Simulation summary

(2×1)-reconstructed Si(100) surface with each dimer capped by one NH2 and one H and all NH2 on the same side of the row, band of the antisymmetric deformation of CH3 bonded to Si (6 modes per cell) at the reacting site after the step N-H* + SiMe3(NMe2) → N-SiMe3* + HNMe2, lateral cell size 1.2 nm² / DFT (PBEsol) (remark: the product may have lower forms) / harmonic vibrational frequency (intensity-weighted average): 1377 cm-1